Calculated properties

NiNa5SC2 (space group P4/mmm, #123) by DFT-PBEsol -> net magnetization 0.11 μ_B/atom